Simulation summary

CaAs2 (P21/m) by PET-OMAD-S (machine-learned potential) -> formation energy per atom -0.77 eV/atom